Simulation summary

Q: What does r2SCAN+rVV10 give for C15H17F2NO in P-1?
A: The number of electrons in occupied 2p states per C atom is 2.8, the band center ε_2p − E_VBM of occupied C states is -5.26 eV, the number of electrons in occupied 1s states per H atom is 0.7, the band center ε_1s − E_VBM of occupied H states is -5.91 eV, the number of electrons in occupied 2p states per O atom is 4.3 and the band center ε_2p − E_VBM of occupied O states is -3.78 eV.

Task: estimate the DFT (r2SCAN) result for Ag2F3 in R-3c.
Answer: number of electrons in occupied 4d states per Ag atom 9.6, occupied Ag 4d band centre relative to E_F -1.97 eV, number of electrons in occupied 2p states per F atom 5.7 and occupied F 2p band centre relative to E_F -3.99 eV

Task: estimate the DFT (r2SCAN) result for CaAl4S7 in Pmn2_1.
Answer: number of electrons in occupied 3p states per Al atom 1.6, number of electrons in occupied 3p states per S atom 4.9 and band center ε_3p − E_VBM of occupied S states -2.03 eV

Q: What does DFT (r2SCAN) give for ScPaV2O8 in I-4?
A: The number of electrons in occupied 3d states per Sc atom is 1.1, the band center ε_3d − E_VBM of occupied Sc states is -5.19 eV, the number of electrons in occupied 6d states per Pa atom is 1.5, the band center ε_6d − E_VBM of occupied Pa states is -6.16 eV, the number of electrons in occupied 5f states per Pa atom is 1.4 and the band center ε_5f − E_VBM of occupied Pa states is -4.47 eV.

Task: estimate the DFT (r2SCAN) result for Ag3Sc3HfSe8 in R-3m.
Answer: number of electrons in occupied 4d states per Ag atom 9.9, band center ε_4d − E_VBM of occupied Ag states -3.26 eV, number of electrons in occupied 3d states per Sc atom 1.6, number of electrons in occupied 5d states per Hf atom 2.6, number of electrons in occupied 4p states per Se atom 4.8 and band center ε_4p − E_VBM of occupied Se states -2.72 eV

Task: estimate the DFT (r2SCAN) result for Ti3NbRu4 in Pmmm.
Answer: number of electrons in occupied 3d states per Ti atom 2.7, occupied Ti 3d band centre relative to E_F -3.00 eV, number of electrons in occupied 4d states per Nb atom 4.1, occupied Nb 4d band centre relative to E_F -3.72 eV, number of electrons in occupied 4d states per Ru atom 7.3 and occupied Ru 4d band centre relative to E_F -3.42 eV

Q: What does DFT (r2SCAN) give for Ti2MoNi in P4/mmm?
A: The number of electrons in occupied 3d states per Ti atom is 2.8, the occupied Ti 3d band centre relative to E_F is -1.83 eV, the number of electrons in occupied 4d states per Mo atom is 5.6, the occupied Mo 4d band centre relative to E_F is -1.81 eV, the number of electrons in occupied 3d states per Ni atom is 8.8 and the occupied Ni 3d band centre relative to E_F is -2.36 eV.

Q: What does DFT (r2SCAN) give for CaAg2Ge2 in I4/mmm?
A: The number of electrons in occupied 4d states per Ag atom is 9.8, the occupied Ag 4d band centre relative to E_F is -5.12 eV, the number of electrons in occupied 4s states per Ge atom is 1.5, the occupied Ge 4s band centre relative to E_F is -8.76 eV, the number of electrons in occupied 4p states per Ge atom is 3.5 and the occupied Ge 4p band centre relative to E_F is -2.83 eV.

Q: What does DFT (r2SCAN) give for SrRh4Sn6 in I-42m?
A: The number of electrons in occupied 4d states per Rh atom is 8.5, the occupied Rh 4d band centre relative to E_F is -2.92 eV, the number of electrons in occupied 5s states per Sn atom is 1.5, the occupied Sn 5s band centre relative to E_F is -7.83 eV, the number of electrons in occupied 5p states per Sn atom is 2.6 and the occupied Sn 5p band centre relative to E_F is -3.36 eV.

Q: What does r2SCAN+U give for ZnCrP2O7 in P-1?
A: The number of electrons in occupied 2p states per O atom is 4.9 and the band center ε_2p − E_VBM of occupied O states is -5.26 eV.

Q: What does DFT (r2SCAN) give for Sc2MnCuC in P4/mmm?
A: The number of electrons in occupied 3d states per Sc atom is 1.9, the occupied Sc 3d band centre relative to E_F is -1.95 eV, the number of electrons in occupied 3d states per Mn atom is 5.6, the occupied Mn 3d band centre relative to E_F is -2.71 eV, the number of electrons in occupied 3d states per Cu atom is 9.7 and the occupied Cu 3d band centre relative to E_F is -2.75 eV.

Q: What does DFT (r2SCAN) give for Ba2Sr3Ag2 in C2/m?
A: The number of electrons in occupied 5p states per Ba atom is 6.0, the occupied Ba 5p band centre relative to E_F is -14.57 eV, the number of electrons in occupied 4d states per Ag atom is 9.9 and the occupied Ag 4d band centre relative to E_F is -4.92 eV.

Task: estimate the DFT (r2SCAN) result for Ta2Au in Fmmm.
Answer: number of electrons in occupied 5d states per Ta atom 4.1, occupied Ta 5d band centre relative to E_F -2.09 eV, number of electrons in occupied 5d states per Au atom 9.5 and occupied Au 5d band centre relative to E_F -5.37 eV

Q: What does r2SCAN+rVV10 give for ThPuBr5 in P2_1/m?
A: The number of electrons in occupied 6d states per Th atom is 2.1, the occupied Th 6d band centre relative to E_F is -4.45 eV, the number of electrons in occupied 5f states per Th atom is 0.6, the occupied Th 5f band centre relative to E_F is -2.89 eV, the number of electrons in occupied 6d states per Pu atom is 1.8 and the number of electrons in occupied 5f states per Pu atom is 5.6.

Task: estimate the DFT (r2SCAN) result for AgZnSn in I4/mmm.
Answer: number of electrons in occupied 5p states per Sn atom 2.6 and occupied Sn 5p band centre relative to E_F -3.21 eV

Q: What does DFT (r2SCAN) give for Rh2TaIn in P4/mmm?
A: The number of electrons in occupied 4d states per Rh atom is 8.3, the occupied Rh 4d band centre relative to E_F is -2.94 eV, the number of electrons in occupied 5d states per Ta atom is 3.7, the occupied Ta 5d band centre relative to E_F is -2.93 eV, the number of electrons in occupied 5s states per In atom is 1.0 and the occupied In 5s band centre relative to E_F is -6.86 eV.

Q: What does DFT (r2SCAN) give for calcium triphosphide (CaP3) in C2/m?
A: The number of electrons in occupied 3p states per P atom is 3.7 and the occupied P 3p band centre relative to E_F is -4.24 eV.

Task: estimate the r2SCAN+rVV10 result for C8H7NO2S in P21/c.
Answer: number of electrons in occupied 2p states per N atom 3.4, band center ε_2p − E_VBM of occupied N states -3.09 eV, number of electrons in occupied 3p states per S atom 1.6 and band center ε_3p − E_VBM of occupied S states -7.58 eV

Q: What does DFT (r2SCAN) give for Ti12Ga3Sn in Pmmm?
A: The number of electrons in occupied 5s states per Sn atom is 1.3, the occupied Sn 5s band centre relative to E_F is -8.49 eV, the number of electrons in occupied 5p states per Sn atom is 3.3 and the occupied Sn 5p band centre relative to E_F is -3.22 eV.

Task: estimate the DFT (r2SCAN) result for YMgPt2Zn2 in P-3m1.
Answer: number of electrons in occupied 4d states per Y atom 2.2, occupied Y 4d band centre relative to E_F -2.69 eV, number of electrons in occupied 5d states per Pt atom 9.3, occupied Pt 5d band centre relative to E_F -3.38 eV, number of electrons in occupied 3d states per Zn atom 10 and occupied Zn 3d band centre relative to E_F -7.45 eV

Task: estimate the DFT (r2SCAN) result for Ti2GaN in R3m.
Answer: number of electrons in occupied 3d states per Ti atom 2.7, occupied Ti 3d band centre relative to E_F -2.51 eV, number of electrons in occupied 4s states per Ga atom 1.2, occupied Ga 4s band centre relative to E_F -6.22 eV, number of electrons in occupied 4p states per Ga atom 2.3 and occupied Ga 4p band centre relative to E_F -2.96 eV

Q: What does r2SCAN+rVV10 give for TaV2Te6 in C2/m?
A: The number of electrons in occupied 5d states per Ta atom is 4.0, the occupied Ta 5d band centre relative to E_F is -2.82 eV, the number of electrons in occupied 3d states per V atom is 3.9, the occupied V 3d band centre relative to E_F is -1.61 eV, the number of electrons in occupied 5s states per Te atom is 1.8 and the occupied Te 5s band centre relative to E_F is -11.25 eV.

Task: estimate the DFT (r2SCAN) result for Ni9Sn2Ge in P4/mmm.
Answer: number of electrons in occupied 4s states per Ge atom 1.5, occupied Ge 4s band centre relative to E_F -9.75 eV, number of electrons in occupied 4p states per Ge atom 3.0 and occupied Ge 4p band centre relative to E_F -4.89 eV

Task: estimate the DFT (r2SCAN) result for Y2PdAgGa4 in Amm2.
Answer: number of electrons in occupied 4s states per Ga atom 1.1, occupied Ga 4s band centre relative to E_F -6.83 eV, number of electrons in occupied 4p states per Ga atom 2.3 and occupied Ga 4p band centre relative to E_F -3.01 eV